Computed values

Task: estimate the r²SCAN+U result for triclinic ordered Li₂HfW₀.₁₂₅Mo₀.₈₇₅O₆ [P1].
Answer: G-modulus 76 GPa and Young's modulus E 187 GPa